First-principles data

| Compound | Space group | Functional | Density [g/cc] | Energy relative to competing phases [meV per atom] | Atomization energy per atom [eV per atom] | N(E_F) [per eV per atom] |
|---|---|---|---|---|---|---|
| tetragonal BaMg₂Si₂ | I4/mmm, no. 139 | DFT (PBE) | 3.35 | -8 | 3.15 | 0.24 |